r²SCAN gives orthorhombic barium cuprate (space group Cmmm) (under uniaxial strain of +1.6% in the [010] direction) a volume per atom of 15.4 A^3/atom.